Computed values

- Ta3InB2 [P63/mmc], neutral In vacancy, 36-atom cell: r2SCAN+rVV10 D(E) averaged from about 0.4 eV below to about 0.4 eV above EF 0.387 states/eV per atom
- MoCr3Rh4 [I4/mmm], (100) surface, 7.5 Å film: DFT (r2SCAN) (remark: not the ground state; doubtful: it includes the strain energy of another functional's geometry) γ_surf 2.4 J/m²
- Ge2Si [P1], carbon-on-germanium substitution (site 2 of 8), 1 out of 16: hybrid DFT (HSE06) calculated maximum gap around the Fermi energy 0.334 eV, calculated energy gap between occupied and unoccupied states 0.334 eV
- Zn2SnSiN4 [Pmn21]: DFT (r2SCAN) ΔHf -0.5 eV per atom
- Sc2Pt8As [P4/mmm], neutral Pt vacancy (site 2 of 3), 33-atom cell: DFT (r2SCAN) average nearest-neighbor outward relaxation at the defect site -0.024 Å, largest host-atom relaxation distance 0.079 Å
- tantalum molybdenum vanadium carbide (Ta4MoVC6) [C2/m], (1 1 0) surface, 8.8 Å thick film: SG4 E_vac − EF 3.7 eV
- Cr5Ir [P4/mmm]: DFT (PBEsol) cell parameter a 2.817 Å, unit-cell parameter c 8.836 Å
- Pd-Au-Ag-In compound Pd2AuAg2In2 [C2/m], (1 1 0) surface, 11.3 Å thick film: DFT (PBEsol) γ_surf 1.2 J/m²